Simulation summary

crystal; method; E_rel (start = 0) [eV]
Si: the Si(001) surface with 1 Cl, 1 Ge and 3 Si added, structure 88eeab; PBEsol; -0.37